Simulation summary

Calculations on Nb3MoSe6Te2 (Pm) with PET-OMat-S (machine-learned potential) (remark: doubtful: it includes the strain energy of another functional's geometry) yield a formation energy of -0.69 eV atom⁻¹.
Calculations on Sc2PCl3 (P4/mmm) with GGA-PBEsol (remark: without LO-TO splitting) yield a top zone-centre optical mode of 296 cm-1.
Calculations on Li3Ge (Fm-3m) with PET-MAD-S 1.6 (machine-learned potential) yield a bulk modulus B_0 of 33 GPa.
With GGA-PBEsol, we obtain for WSiC2 (P-4m2) a unit-cell edge length a of 3.134 Å, a lattice parameter c of 4.768 Å, a density of 8.364 g/cm^3 and an average distance from each atom to its closest neighbor of 1.940 Å.
Calculations on K2HgO2 (I4/mmm) (+1% strain along the [110] axis, no transverse cell relaxation) with HSE06@PBE yield a theoretical minimum direct energy gap of 3.777 eV.
Calculations on a sheet of SrBrI with GGA-PBE yield an average in-plane Young's modulus of the sheet of 15.13 N/m.
With GGA-PBEsol, we obtain for YScInN3 (Imm2) (remark: doubtful) a reciprocal of the direction-averaged inverse hole effective mass of 0.614 mₑ.
Calculations on ilmenite MgTiO3 (-3% strain along the [11-20] axis, no transverse cell relaxation) with GGA-PBEsol (remark: doubtful: the k-points may have missed a band edge, or a crossing of bands) yield a conduction-band effective mass of 3.53 mₑ.
With GGA-PBEsol, we obtain for beta-tridymite SiO2 (P6_3/mmc) (under uniaxial strain of +0.8% in the [0001] direction) a strain energy E_s of 0.645 meV per atom and a uniaxial stress σ (positive in tension) of 1.639 GPa.
Calculations on Ge3Si3N8 (C2) with DFT-LDA yield a conduction-band effective mass of 0.35 mₑ.
With GGA-PBEsol, we obtain for TiSO5 (Pnma) (pressurized to 3 GPa) a d_max from Ti to its first coordination shell of 2.069 Å and a ΔV/V of -2.825 %.
With GGA-PBEsol, we obtain for trigonal BaSi2 (P-3m1) (at 2 GPa) a theoretical electronic band gap of 0.00 eV. In experiments on BaSi2 (Pnma) at ambient pressure, the band gap is 1.3 eV.